We ran DFT (LDA) on a neutral Si-on-Sn antisite (site 1 of 3) in Sn3Si5 (Pmm2) (32-atom cell) and found that its calculated energy separation between the highest filled and lowest empty states is 0.017 eV.
We ran DD-RSH-CAM on O-site Br in gamma-magnesium orthosilicate (1 out of 32) and found that its calculated energy separation between the highest filled and lowest empty states is 4.343 eV, its net spin magnetisation per cell is 1 μ_B and its largest single-site spin moment (m_max) is 0.122 μ_B.
We ran DD-RSH-CAM on Ca-site Y in cubic calcium metasilicate perovskite (Pm3̄m) (12.5% Y doping) and found that its calculated energy separation between the highest filled and lowest empty states is 0.000 eV.
When a neutral Zn vacancy in Ba2Zn2AsSbF2 (P4mm) (32-atom cell) is calculated with DFT (LDA), the calculated energy separation between the highest filled and lowest empty states is 0.000 eV.
When In2GaAlSb4 (P-4m2) is calculated with DFT (LDA), the calculated energy separation between the highest filled and lowest empty states is 0.000 eV.
When Mg-site Ni in magnesium sesquicarbide (Pnnm) (12.5% Ni doping) is calculated with evGW@r2SCAN, the calculated energy separation between the highest filled and lowest empty states is 2.110 eV.
We ran MS-B86bl on Bi substituting for Te (site 2 of 3) in Cd4HgSe2Te3 (Cm) (1 in 9) (remark: doubtful: the moment doesn't fit the electron count, so bands are partly filled on this k-mesh) and found that its calculated energy separation between the highest filled and lowest empty states is 0.000 eV.
When GeSb2Se2Te2 (Cm) is calculated with DFT (LDA), the calculated energy separation between the highest filled and lowest empty states is 0.175 eV.
We ran r2SCAN+rVV10 on Ge substituting for Ta (next to 3 N and 3 O) in TaNO (C2/m) (1 in 12) and found that its calculated energy separation between the highest filled and lowest empty states is 0.899 eV.
We ran r2SCAN+rVV10 on Al-site Hg in ordered Ga₁.₅Al₀.₅NP (Amm2) (1 out of 4) and found that its calculated energy separation between the highest filled and lowest empty states is 0.000 eV.
We ran DFT-HSE06 on Cd₆Hg₁₂Zn₃Te₁₉I₂ (Cm) (small pair separation) and found that its calculated energy separation between the highest filled and lowest empty states is 0.000 eV.
We ran rVV10 on In4Ga4Se7Te (Pm) and found that its calculated energy separation between the highest filled and lowest empty states is 0.034 eV.
When Br substituting for Te (site 3 of 5) in Sb4SeTe5 (Cm) (1 in 15) is calculated with HSE06+D3(BJ), the calculated energy separation between the highest filled and lowest empty states is 0.000 eV.
When Te-site Bi (next to 1 Cd, 1 Hg and 2 Mg) in ordered Mg₀.₅Cd₀.₂₅Hg₀.₂₅Te (Amm2) (1 out of 16) is calculated with HLE16, the calculated energy separation between the highest filled and lowest empty states is 0.369 eV.
When In substituting for Hg in zinc-blende HgSe (F-43m) (1 in 16) is calculated with DFT-HSE06, the calculated energy separation between the highest filled and lowest empty states is 0.000 eV.
We ran DFT-r2SCAN on Cd substituting for Hg (site 1 of 2) in CuHg2AlSe4 (I-4) (1 in 8) and found that its calculated energy separation between the highest filled and lowest empty states is 0.199 eV and its calculated max. energy gap near EF is 0.201 eV.
When Br substituting for Fe (site 1 of 2) in FeSi2 (Cmce) (12.5% Br) is calculated with DFT-HSE06 (remark: doubtful: the cell isn't fully relaxed), the calculated energy separation between the highest filled and lowest empty states is 0.000 eV.
We ran DFT-HSE06 on a neutral Ge vacancy (site 1 of 2) in GeSi7 (R3m) (48-atom cell) and found that its calculated energy separation between the highest filled and lowest empty states is 0.000 eV.
When Si-site Ag in hexagonal chromium disilicide (1 out of 18) is calculated with DFT-HSE06 (remark: doubtful: a missing or small moment may come from starting with too little spin, or none), the calculated energy separation between the highest filled and lowest empty states is 0.000 eV.
When Cu₂NiSnO₄ (P2/m) is calculated with DFT-PBEsol, the calculated energy separation between the highest filled and lowest empty states is 0.155 eV.
We ran TM on the neutral Ga self-interstitial in WGa₄ (Im3̄m) (supercell size: 25 atoms) and found that its calculated energy separation between the highest filled and lowest empty states is 0.000 eV.
When Al-site Ag (site 1 of 3) in aluminum tetraoxycarbide (Cmc2₁) (1 out of 24) is calculated with GW (G₀W₀@HSE06), the calculated energy separation between the highest filled and lowest empty states is 2.877 eV.
We ran DFT-HSE06 on In substituting for Zn in Ca3ZnMnO6 (R-3c) (1 in 4) (remark: not the ground state) and found that its calculated energy separation between the highest filled and lowest empty states is 1.211 eV, its net spin magnetisation per cell is 11 μ_B and its largest single-site spin moment (m_max) is 2.939 μ_B.
When S-site I in stannite copper cadmium tin sulfide (1 out of 16) is calculated with r2SCAN+D3(BJ)-ATM, the calculated energy separation between the highest filled and lowest empty states is 0.000 eV.